Calculated properties

Task: estimate the the study of a defect (r²SCAN+rVV10, against HSE06's band edges) result for interstitial H in CsAs2Se3 in Pnma.
Answer: formation energy of interstitial H⁺ at the valence-band top 0.43 eV and defect's formation energy in mid-gap, under the growth that favours it 1.24 eV

Task: estimate the r²SCAN, against HSE06's band edges result for H<sub>i</sub> in WNb<sub>2</sub>Li<sub>3</sub>O<sub>6</sub> in P-1, no. 2.
Answer: formation energy of interstitial H⁺ at the valence-band top 2.31 eV

Q: What does the study of a defect (r²SCAN+rVV10, against HSE06's band edges) give for H<sub>i</sub> in BiCa<sub>3</sub>I<sub>3</sub> in P2<sub>1</sub>/m, no. 11?
A: The formation energy of interstitial H⁺ at the valence-band top is 1.09 eV.

Task: estimate the r²SCAN, against HSE06's band edges result for interstitial H in Ag8GeS6 in Pna21.
Answer: formation energy of interstitial H⁺ at the valence-band top 0.07 eV